| Crystal | Space group | System | Functional | Remark | Result |
|---|---|---|---|---|---|
| cassiterite (tin(IV) oxide) | - | Ga_Sn–Sb_Sn center, most stable geometry for each charge state | DD-r²SCAN | the pair may not be bound; its two charges lie on unlike sites or axes; not checked against measurements | transition level above valence band (+2/+1) 0.64 eV; pressure coefficient of the transition level's height above the valence band (+2/+1) -11 meV/GPa; pressure coefficient of the transition level's depth below the conduction band (+2/+1) 65 meV/GPa |
| amorphous InGaZnO₄ quenched at 3 K/ps | - | metal with the most spin at an O vacancy holding one H (charge 0; with one electron trapped on metals) | HSE06 on r²SCAN geometries | not checked against measurements; a learned potential made the glass; this method's Ga and In couplings were 30 to 70% too small in two measured radicals; the isotropic part lacks core polarization; such forms are almost never the stable ones; most sites may ionize in a larger cell; some sites have a separate and much higher structure than the next lower charge's | isotropic ⁶⁹Ga hyperfine coupling (mean over 7 sites where that is Ga) 1908 MHz; isotropic ⁶⁹Ga hyperfine coupling (lowest of 7 sites where that is Ga) 1200 MHz; isotropic ⁶⁹Ga hyperfine coupling (highest of 7 sites where that is Ga) 4167 MHz; scatter (1σ) of the isotropic ⁶⁹Ga hyperfine coupling (over 7 sites where that is Ga) 1040 MHz |
| pristine (111) facet of Pd | - | ordered monolayer of the carboxylic acid C9H18O2 (R-COOH → RCOO* + ½ H2, R = octyl), 5.09 × 10¹⁴ molecules/cm², 1 per cell | rev-vdW-DF2 | this kind of calculation missed its lab check; r2SCAN+rVV10's magnetism here may be an artefact; such changes were mostly too negative | change in work function on coating -1.39 eV |
| ligand substitution [Mn(H₂O)₆]³⁺ + C₅H₇O₂⁻ → [Mn(C₅H₇O₂)(H₂O)₄]²⁺ + 2 H₂O in water | - | ligand, in any protonation state: acetylacetonate | ωB97M-V/SMD//B3LYP-D4 with 12 explicit outer waters | this method missed its lab check; the method's mean absolute error on like measurements is 2.5 log units | log10 of the binding constant at 25 °C 17.0; standard Gibbs energy of reaction at 25 °C -97.2 kJ/mol |
| HfZrO4 | P21 | Pt on Zr's site, an ordered alloy | HSE06 | spin-orbit coupling matters here, and is left out; less sure for a partly filled d or f shell; a charge may not be stable; the host's gap may be too narrow | transition level above valence band (0/-1) 2.88 eV; transition level below conduction band (0/-1) 2.86 eV; transition level above valence band (-1/-2) 3.04 eV; transition level below conduction band (-1/-2) 2.69 eV |
| gaseous MoO2(acac) | - | name: (acetylacetonato)dioxomolybdenum | G0W0@ωB97X-D3(BJ)//ωB97X-D3(BJ) | not checked against measurements | binding energy of occupied level 1 (counted from the highest, with levels of like energy grouped) 7.8 eV; binding energy of occupied level 2 (counted from the highest, with levels of like energy grouped) 9.9 eV; binding energy of occupied level 3 (counted from the highest, with levels of like energy grouped) 10.4 eV; binding energy of occupied level 4 (counted from the highest, with levels of like energy grouped) 10.8 eV; binding energy of occupied level 5 (counted from the highest, with levels of like energy grouped) 11.1 eV; binding energy of occupied level 6 (counted from the highest, with levels of like energy grouped) 11.5 eV |
| zinc-blende gallium monophosphide | F4̄3m | Cd_Ga–V_P center, charge +1, spin 1/2, about Cs symmetry, nucleus: Ga with 3 P at 2.31 to 2.32 Å, 4.3 Å from the atom with the most spin | HSE06 | this charge is never the stable one; the isotropic part lacks core polarization | principal ⁶⁹Ga hyperfine value (smallest in size) 7.40 MHz; principal ⁶⁹Ga hyperfine value (middle in size) 7.52 MHz; principal ⁶⁹Ga hyperfine value (largest in size) 79.9 MHz |
| RhCl₃ adsorbed on Rh(111) with an Cl precoverage of 6.0 nm⁻² | - | surface cell area 1.01 nm² | RPBE//rev-vdW-DF2 | the same calculation in rev-vdW-DF2 missed its lab check on clean surfaces; an adsorbed state may be short-lived | adsorption energy (negative if bound) -0.83 eV |